Computed values

compound; symmetry; theory; static dielectric constant ε0; lab value
rhombohedral Ba2HfTa2O12B2; R-3; r2SCANh; 13.6; -
monoclinic IrSiTe; P2_1/c; HSEsol; 20.2; -
orthorhombic thallium lanthanum oxide TlLaO3; Pnma; r2SCAN meta-GGA; 40.9; -
LaDyTi2O5S2; I4mm; r2SCAN meta-GGA; 58.5; -
Na2SnGeI3Br3; R3; r2SCAN+rVV10; 12.3; -
ZnAl3GeN5; P1; r2SCAN meta-GGA; 8.8; -
LaScO3; Imma; r2SCAN meta-GGA; 38.3; LaScO3 (Pnma): static permittivity = 30 (298 K)
rhombohedral Ta2KRb3Cs2O8; R3; PBE0; 7.3; -
triclinic NbTi3Zr2CsO13; P-1; r2SCANh; 14.6; -
rhombohedral Nb6SnBaRb6O21; R3; r2SCAN meta-GGA; 35.9; -
VO2F; Cc; r2SCAN meta-GGA; 11.7; -
hexagonal LuAP; P6_3/mmc; HSE06 hybrid DFT; 13.9; LuAlO3 (orthorhombic, Pnma): static permittivity = 12 (film, accumulation capacitance)